First-principles data

gas-phase reaction Ru(C2H5)Cp(CO)2 → RuCp(CO)2 + C2H5 | a collision-limit estimate on PBE0-D3(BJ) with Lindemann falloff (remark: not checked against measurements) | upper bound on the rate constant as log10(k/s⁻¹), 300 °C, 100 Pa N2 1.0
gaseous BMeEt, name: ethyl(methyl)boron | ωB97M-V without VV10//ωB97X-D3(BJ) (remark: not checked against measurements) | orientationally averaged static electronic polarizability 8.94 Å^3
bare Mo(110) versus amorphous Ta2O5 with 4.7 OH per nm², initial uptake of tricarbonyl(cycloheptatriene)molybdenum with no inhibitor, precursor at 10 Pa | transition-state theory on rev-vdW-DF2//r2SCAN+rVV10 (no better than guessing on published processes) (remark: this method missed its lab check on sticking probabilities; first steps on ideal surfaces, not a film's selectivity; one patch of a glass that a learned potential made; the limits are for a further step that takes 1 s or no time; the slab has a lower form; this approach missed its lab check on selectivity; uptake on Mo(110) may be too high) | lower bound on the uptake rate on Mo(110) relative to that on Ta2O5 at 150 °C, as log10 6.3 | lower bound on the uptake rate on Mo(110) relative to that on Ta2O5 at 250 °C, as log10 6.2 | lower bound on the uptake rate on Mo(110) relative to that on Ta2O5 at 350 °C, as log10 6.2 | upper bound for the uptake rate on Mo(110) relative to that on Ta2O5, as log10, at 150 °C 10.5 | upper bound for the uptake rate on Mo(110) relative to that on Ta2O5, as log10, at 250 °C 11.8 | upper bound for the uptake rate on Mo(110) relative to that on Ta2O5, as log10, at 350 °C 11.0
reaction 27/2 NiSi(s) + NiCp(NO)(g) → 29/4 Ni2Si(s) + 1/4 Si3N4(s) + 1/2 SiO2(s) + 5 SiC(s) + 5/2 H2(g) | RPBE//rev-vdW-DF2 (remark: this method missed its lab check, putting depositions too far uphill) | electronic energy of reaction -5.87 eV | ΔG at 200 °C with each gas at 1 bar -6.66 eV | ΔG at 300 °C with each gas at 1 bar -6.74 eV | ΔG at 400 °C with each gas at 1 bar -6.80 eV
molecular O2 interstitial defect in a-InGaZnO4 cooled at a rate of 270 K ps⁻¹, site by a void, relaxed structure for q = 0: triplet O2, r(O–In) = 2.59 Å at one end, no O–metal bond at the other | HSE06 (relaxed in HSE06) (remark: a learned potential made the glass; not checked against measurements, and a related check on crystals missed; one site in one model) | correlation energy U 0.93 eV
tetragonal (P42/nmc) Hf0.5Zr0.5O2 with La on 12.5% of the cation sites and F on 6.25% of the anion sites, stress-free, one quasi-random Hf14Zr14La4O60F4 cell | r²SCAN (remark: the same calculation in r2SCAN+rVV10 missed its lab check; the tetragonal cell is distorted, and is tetragonal only on average) | total energy relative to the ferroelectric orthorhombic phase (Pca21) 14.1 meV per formula unit
bare ruthenium(0001) versus amorphous Al2O3, OH coverage 7.2 nm⁻², initial uptake of bis(ethylcyclopentadienyl)ruthenium after the inhibitor butanal (100 Pa; a full layer wherever it stays), precursor pressure of 10 Pa | transition-state theory on r2SCAN+rVV10 (no better than guessing on published processes) (remark: this method missed its lab check on sticking probabilities; first steps on ideal surfaces, not a film's selectivity; one patch of a glass that a learned potential made; the slab has a lower form; this approach missed its lab check on selectivity; uptake on Al2O3 is rough; uptake on Ru(0001) is rough) | log10 of the relative uptake rate on Ru(0001) versus Al2O3 at 150 °C 5.2 | log10 of the relative uptake rate on Ru(0001) versus Al2O3 at 250 °C 4.3 | log10 of the relative uptake rate on Ru(0001) versus Al2O3 at 350 °C 3.8
anti-post-perovskite V3PN, after r2SCAN structural relaxation, unit cell with a < c < b | r2SCAN + Boltzmann transport with a constant mean free path (remark: not checked against measurements) | transverse Lorentz-force magnetoresistance Δρ/ρ (mean over three axes, B × MFP = 100 T nm) 1.7 % | transverse Lorentz-force magnetoresistance Δρ/ρ (mean over three axes, B × MFP = 1000 T nm) 44 % | longitudinal Lorentz-force magnetoresistance Δρ/ρ_0 (three-axis mean, B × mean free path = 100 T nm) 0.55 % | longitudinal Lorentz-force magnetoresistance Δρ/ρ_0 (three-axis mean, B × mean free path = 1000 T nm) 13 %
hexagonal Ru (#194), freestanding 3.05-nm-thick (10-10)-oriented thin film, 26 atomic layers thick, Ru termination on both sides, each cut 0.78 Å above the adjacent plane, at 300 K, current ∥ [1-210], atomic-sphere projection | r²SCAN (remark: magnetic here, unlike the bulk, perhaps spuriously; functionals differ widely on its moments) | fraction of the ballistic conductance carried by surface states (more than 75% of their weight within 5 Å of the surface) 7 %
adsorption structure of SiCl4 on bare, non-hydroxylated m-ZrO2(-111), coverage 0.75 × 10¹⁴ cm⁻², molecular state | rev-vdW-DF2//r2SCAN+rVV10 (remark: not checked against measurements; at best metastable, as a reacted form is lower in r2SCAN+rVV10) | adsorbate binding energy E_b (more negative = stronger binding) -1.43 eV
4H-SiC (#186), complex of an oxygen atom occupying a carbon lattice site and an oxygen atom occupying a carbon lattice site, 4H polytype, charge 0, on the C site with 4 Si at 1.88 to 1.90 Å, atom: Si with 1 O at 1.67 Å, 2 C at 1.87 to 1.89 Å and 1 Si at 2.33 Å, 1.6 Å from the defect | r2SCAN ΔSCF (remark: such values missed their lab check; the frozen core may make Si's shifts 10 to 20% too large) | ΔE_B(Si 2p) relative to the same site in the perfect lattice -0.41 eV | ΔE_B(Si 2p) relative to the perfect-crystal Si site average -0.43 eV | Si 2p BE shift due to initial-state effects, relative to the same lattice site in the pristine bulk -0.21 eV | core-hole screening component of the silicon 2p XPS chemical shift vs. the same crystallographic site in the defect-free crystal -0.20 eV
fluorinated β-Ga2O3(010), with 2.9 terminal F and 8.7 bridging F per nm², etch step *GaF3 + HCl(g) → *GaF3-Cl + H (on 1 O) (HCl splitting its H-Cl bond), 1.37 nm² surface cell | r2SCAN+rVV10 (remark: not checked against measurements; the surface is metastable, as it has a lower form) | E_act (adsorbed reactants → TS) 1.48 eV | barrier height relative to the separated reactants 0.73 eV
amorphous phase of In-Ga-Zn-O with 2:2:1 cation stoichiometry, Ga atom (bonded to 4 O; 2.60 Å from the defect) at interstitial H (charge -1; as H on metal; nearest metals In at 1.7 Å, Ga at 2.5 Å, Ga at 2.6 Å, Zn at 3.2 Å and Ga at 3.3 Å) | LAK on r2SCAN geometries (remark: such values missed their lab check; a learned potential made the glass; usually not the lowest form at this charge; includes a lasting rearrangement of the glass) | quadrupole interaction constant C_Q of the ⁷¹Ga nucleus 17.4 MHz
gas-phase negative ion formation via e⁻ + CH3CHF → C2H3F + H⁻, parent molecule: 1-fluoroethyl radical | B2GP-PLYP-D3(BJ)//ωB97X-D3(BJ) (remark: not checked against measurements) | minimum energy thermochemically required for the reaction at 0 K 1.02 eV
a-InZnO (In:Zn = 1:2), O atom (bonded to 1 In and 3 Zn; 2.77 Å from the defect) at an O vacancy holding two H (charge 0; as two H on metals; the missing O was bonded to 2 In and 2 Zn; nearest metals Zn at 1.9 Å, In at 2.1 Å, In at 2.2 Å, Zn at 3.0 Å and Zn at 3.3 Å) | r²SCAN (remark: such values missed their lab check; a learned potential made the glass) | ¹⁷O quadrupolar coupling constant C_Q 2.22 MHz | electric field gradient asymmetry parameter 0.86
GaAs, iodine atom occupying an arsenic lattice site, charge state +2 | PBEsol (partly with r2SCAN force constants) + T-matrix (remark: not checked against measurements; the defect's scattering is probably a little low; a weak resonance can come from the cell's size) | resonance frequency for phonon scattering 3.4 THz
an isolated pair of neutral Al and Tc atoms, lowest electronic state found, relative to the separate atoms | scalar-relativistic MP2 (remark: not checked against measurements) | V(r = 2.2 Å) -0.841 eV
reaction of aqueous OH⁻ with SiH(SiH3)2-Br (a cluster model of Si after halogen etching) that breaks the Si-Br bond, with 3 extra water molecules treated explicitly, 1 mol L⁻¹ etchant, direct pathway involving no adduct | B3LYP-D4/C-PCM (remark: this method missed its lab check; rough, as its top isn't a saddle) | ΔG at 25 °C from the lower to the upper of the two points defining the ωB97M-V barrier 40.4 kJ/mol
the gas-phase dissociation La(OH)3 → La(OH)2 + OH | PBE0-D3(BJ)//ωB97X-D3(BJ) (remark: not checked against measurements) | 0 K bond dissociation energy 4.99 eV
ring-opening step cyclo[C(CH3)(O)CHCHCHCH]* -> CH3C(O)CHCHCHCH* on the Rh(211) surface | harmonic transition-state theory on optB88-vdW//rev-vdW-DF2 (remark: the same calculation in rev-vdW-DF2 missed its lab check on barriers) | lg(k_fwd/s⁻¹) at 200 °C 4.7 | lg(k_fwd/s⁻¹) at 300 °C 6.2 | lg(k_fwd/s⁻¹) at 400 °C 7.3 | decadic logarithm of the backward rate coefficient in s⁻¹ at 300 °C 2.1
HfZrO4 (Pc), vacancy of Zr, polar orthorhombic phase, Hf and Zr in alternate (001) planes, charge -1, spin 1/2, about C1 symmetry, nucleus: Zr with 7 O at 2.09 to 2.32 Å, 2.98 Å from the atom with the most spin | PBEsol on HSE06 geometries (remark: the state is in doubt; the isotropic part lacks core polarization) | ⁹¹Zr anisotropic hyperfine coupling constant b (A∥ = a + 2b) -4.85 MHz
solid Ru(C14H24OSi2)(CO)3 (C14H24OSi2 has SMILES C[Si](C)(C)C1=C2CCCC2=C([Si](C)(C)C)C1=O), molecular lattice, space group P212121, primitive-cell Z = 4 | rev-vdW-DF2 (remark: this method missed its lab check on differences between like compounds; this functional's sublimation energies depend on the pseudopotentials) | static energy of sublimation ΔE_sub, phonons and molecular vibrations excluded 122.5 kJ/mol | Δ_subH at 298 K (approximated by static Δ_subE − 2RT) 117.6 kJ/mol | cohesive energy of the crystal relative to unrelaxed molecules 126.7 kJ/mol | energy change on relaxing an isolated molecule from its crystal geometry -4.2 kJ/mol
the gas-phase reaction PbCl3 → PbCl2 + Cl | a collision-limit estimate on CCSD(T)//PBE0-D3(BJ) (remark: not checked against measurements) | log10 of the upper limit to the high-pressure-limit rate constant (s⁻¹) at 200 °C 6.3 | log10 of the upper limit to the high-pressure-limit rate constant (s⁻¹) at 300 °C 8.0 | log10 of the upper limit to the high-pressure-limit rate constant (s⁻¹) at 400 °C 9.3
the third transition state in the aqueous oxidation of the Ge-Si bond of Ge(OSiH3)2(SiH3)-SiH3 (a cluster model of SiGe under its native oxide) by peracetic acid, 3 further explicit waters, etchant at 1 mol/L, multistep oxidation; at this point: Ge-O forms, Ge-Si breaks, O-O breaks and H transfer | ωB97M-V/SMD//B3LYP-D4 | Wiberg bond index of the Ge–Si bond to the leaving group 0.64 | intrinsic atomic orbital (IAO) charge on the Ge center 0.73 e | partial charge on the leaving silicon from intrinsic atomic orbital analysis 0.70 e | Wiberg bond order of the Ge–O bond being formed 0.14